Within r2SCAN, Pd6In2P in P-62m is found to have a P 3p orbital occupancy per atom of 3.4 and a mean energy of the filled phosphorus 3p states measured from the Fermi level of -5.38 eV.